DFT results

Formula  System  Functional  Remark  Vertical ionization energy [eV]  Adiabatic ionization energy [eV]  Vertical electron affinity [eV]  Adiabatic electron affinity [eV]  Anion vertical detachment energy [eV]
gaseous MoFCl3  name: trichlorofluoromolybdenum  PBE0-D3(BJ)//ωB97X-D3(BJ)  not checked against measurements  9.18  8.95  1.66  2.55  3.53